DFT results

1. InGaZnO4 with an amorphous structure, In atom (neighbours O at 2.09, 2.11, 2.12, 2.13 and 2.15 Å; nearest metal Ga at 2.93 Å; 2.5 Å from the defect) at an O vacancy (charge +1; the missing O was bonded to 1 In, 1 Ga and 2 Zn; nearest metals Ga at 1.9 Å, Zn at 2.0 Å, In at 2.5 Å, Zn at 2.6 Å and Zn at 3.3 Å): r2SCAN (remark: not checked against measurements; a learned potential made the glass; it may ionize in a larger cell; this method's Ga and In couplings were 30 to 70% too small in two measured radicals; the isotropic part lacks core polarization; this form is never the stable one in HSE06) ¹¹⁵In isotropic hyperfine coupling constant 212 MHz, ¹¹⁵In hyperfine coupling tensor principal component (smallest in magnitude) 205 MHz, ¹¹⁵In A-tensor principal value (middle by absolute value) 206 MHz, principal value of A(¹¹⁵In) with the largest magnitude 223 MHz
2. the reaction NCCHO* → CHCN* + O* on Cu(111): RPBE//rev-vdW-DF2 (remark: the reactant is unbound in this method, so this means little) reaction barrier measured from the adsorbed reactant 1.45 eV
3. the gas-phase dissociative electron attachment e⁻ + POCl2 → PCl2 + O⁻: r2SCAN-D4//ωB97X-D3(BJ) (remark: not checked against measurements) thermochemical threshold at 0 K 3.52 eV
4. gaseous difluorocarbene (CF2), F atom (bonded to C; one of 2 alike), isolated molecule: r2SCAN ΔSCF on r2SCAN+rVV10 geometries F 1s CEBE (vs. vacuum, calibrated to one measured line) 695.49 eV, ΔBE(F 1s) vs. F bonded to H in HF(g) 1.18 eV, initial-state contribution to the F 1s core-level shift relative to F bonded to H in gas-phase HF 2.42 eV, final-state component ΔE_final of the F 1s shift from F bonded to H in HF gas -1.24 eV
5. OH-terminated amorphous SiO2 (4.1 OH nm⁻²), reaction O-H* + HfCl4 → O-HfCl3* + HCl at a full inhibitor layer of pivalic acid (bound by tBuCOOH + OH* → C5H9O2* + H2O; 2.8 per nm²), 1.45 nm² cell: HSE06-D3(BJ)//r2SCAN+rVV10 (remark: not checked against measurements; one patch of a glass that a learned potential made; the slab has a lower form) E_TS relative to the separated reactants -0.52 eV, ΔE‡ (from the adsorbed state) 0.65 eV, increase in TS energy caused by the inhibitor, relative to the uninhibited surface, each at its best site 0.22 eV, final-state energy with products adsorbed, relative to reactants at infinite separation -0.66 eV, reaction energy from the separated reactants to the separated products -0.79 eV
6. hydroxylated monoclinic ZrO2(-111), with 4.5 bridging OH per nm², inhibitor layer of ethanol (bound by EtOH + OH* → C2H5O* + H2O), 1.33 nm² cell: HSE06-D3(BJ)//r2SCAN+rVV10 (remark: r2SCAN+rVV10 missed its lab check on layers' densities and losses) areal density at saturation (limit: no sites left, or further molecules bound more than 0.8 eV less strongly than the first) 4.5 molecules per nm²
7. OH-terminated amorphous HfO2 (6.7 OH nm⁻²), reaction [C4H9O3P]H* + HfCp(NMe2)3 → [C4H9O3P]Hf(C5H5)(NMe2)2* + HNMe2 (HfCp(NMe2)3 = (cyclopentadienyl)tris(dimethylamido)hafnium) at a full inhibitor layer of butylphosphonic acid (bound by BuPO3H2 + OH* → PC4H10O3* + H2O; 3.3 per nm²), less one molecule per cell,, 1.19 nm² cell: rev-vdW-DF2//r2SCAN+rVV10 (remark: not checked against measurements; from a constrained structure, not a true saddle; one patch of a glass that a learned potential made) E_TS relative to the separated reactants -0.58 eV, ΔE‡ (from the adsorbed state) 0.48 eV
8. aniline adsorbed on hydroxylated bixbyite In2O3(111), with 3.4 bridging OH per nm², coverage 0.56 per nm², intact: r2SCAN+rVV10 (remark: a bond of the surface opens) net Bader charge of the adsorbate 0.12 e, VL shift upon adsorption 0.01 eV
9. aluminum and fluorine co-doped monoclinic HfO2 (P21/c) with cation-site and anion-site dopant fractions of 3.12% and 1.56% respectively, stress-free, one quasi-random Hf31AlO63F cell: r2SCAN+rVV10 monoclinic angle β 99.2 °, volume per cation site 34.19 Å³
10. SiO2 on Si3N4, model's 2 Si atoms bonded to three N and one H in the amorphous Si3N4 in a stack: PBEsol on HSE06 geometries (remark: atoms' shifts narrowly missed their lab check; one small model of the interface; the frozen core made Si's shifts 12% too large in test molecules) mean initial-state Si 2p BE shift vs. the mean line inside the a-Si3N4 -0.49 eV, min ΔE_B(Si 2p, initial state) relative to the amorphous Si3N4 interior mean -0.55 eV, maximum Si 2p binding-energy shift in the initial-state approximation, referenced to the mean in the amorphous Si3N4 interior -0.42 eV
11. interstitial Cu in amorphous GeS2, charge -1, Fermi level at mid-gap, mean over cells' lowest sites: HSE06 on r2SCAN geometries (remark: not checked against measurements; a learned potential made the glass; the guest binds to a flaw of the glass in some cells) solution energy relative to a free Cu atom -3.52 eV
12. H_i in a-In-Ga-Zn-O (In:Ga:Zn = 3:1:1), charge +1, as a hydroxyl whose O is bonded to In at 2.24 Å, In at 2.33 Å, In at 2.37 Å, Zn at 2.49 Å, with the next O 2.22 Å from H: r2SCAN (remark: a learned potential made the glass; this method's wavenumbers just missed their lab check) harmonic O–H stretch wavenumber 3611 cm^-1, d(O–H) 0.972 Å, Bader net charge on hydrogen 0.58 e
13. a-In-Ga-O (In:Ga = 3:1) containing an F_i defect, at a site where it rests at charge -1 as a fluoride ion, with F bonded to Ga at 2.06 Å, In at 2.15 Å, Fermi level at the conduction band minimum, against ½F2: HSE06 (remark: a learned potential made the glass; not checked against measurements; one site in one model) formation energy in charge state -1 -2.50 eV
14. clean TiN(100), reaction C6H6 → C6H5* + H* (by C-H scission, on the surface's metal atoms), 1.16 nm² cell, gas at 10 Pa: transition-state theory on optB88-vdW//r2SCAN+rVV10 (remark: r2SCAN+rVV10 missed its lab check on sticking probabilities; assumes that the H is carried off; its electronic state is in doubt) log10 of the net rate per site in s⁻¹ at 150 °C, ignoring competing reactions -10.6, log10 of the net rate per site in s⁻¹ at 250 °C, ignoring competing reactions -8.2, log10 of the net rate per site in s⁻¹ at 350 °C, ignoring competing reactions -6.6, log10 of the net rate per site in s⁻¹ at 450 °C, ignoring competing reactions -5.4
15. hexagonal Ni2SrGe (P6_3/mmc, No. 194): r2SCAN a-axis lattice constant 4.0962 Å, c 10.4714 Å
16. non-polar orthorhombic (Pbcn) Hf0.5Zr0.5O2 with Y on 3.12% of the cation sites and Ta on 3.12% of the cation sites, stress-free, one quasi-random Hf15Zr15YTaO64 cell: r2SCAN (remark: not checked against measurements) pseudocubic lattice parameter, shortest axis 4.952 Å, second-longest pseudocubic lattice parameter 5.232 Å, longest pseudocubic lattice constant 5.735 Å